| Formula | System | Method | Remark | Result |
|---|---|---|---|---|
| pristine NiSi(010) in the Pnma setting with b as the smallest lattice parameter | C atom (in CF; bonded to F, and to 2 Si and Ni of the surface) of reacted CF2 (split into CF (on Ni and Si) and F (on Si)), coverage 0.89 per nm² | PBEsol ΔSCF on r²SCAN+rVV10 geometries | its lab check passed, but had no case like this; the thin slab distorts; the surface is metastable, as it has a lower form; other products may be lower | binding energy E_b of the carbon 1s level with respect to the Fermi energy after calibration to one experimental line 284.57 eV |
| amorphous SiO2 with 4.1 Si-CH3 groups/nm² | surface C atom (bonded to 2 H, and to 2 O of the adsorbate; 0.7 Å below the adsorbate-free surface's top heavy atom) beside reacted O3 (split into CH3O (with CH3 from the slab, with no bond to the surface) and O2 (on C and Si)), coverage 0.69 per nm² | r²SCAN ΔSCF on r²SCAN+rVV10 geometries | its lab check passed, but had no case like this; one small patch, and a learned potential made the glass; other products may be lower | binding energy E_b of the carbon 1s level with respect to the vacuum level of the surface without adsorbates (calibrated to one measured line) 292.85 eV |
| hydroxylated monoclinic HfO2(-111), with 2.3 terminal OH and 2.3 bridging OH per nm² | C atom (in C6H6N; bonded to N and 2 C) of the adsorbed product of the step OH* + aniline → NHPh* + H2O, coverage 0.76 per nm² | r²SCAN ΔSCF on r²SCAN+rVV10 geometries | its lab check passed, but had no case like this; the product may have lower forms | binding energy E_b of the carbon 1s level with respect to the vacuum level of the surface without adsorbates (calibrated to one measured line) 290.44 eV |
| gaseous 1,5-cyclooctadiene (cod) | C atom (bonded to 2 H and 2 C; one of 4 alike), isolated molecule | PBEsol ΔSCF on r²SCAN+rVV10 geometries | - | C 1s BE (vs. E_vac, one-point calibration to experiment) 290.52 eV; XPS chemical shift of C 1s vs. C bonded to 4 H in CH4(g) -0.32 eV |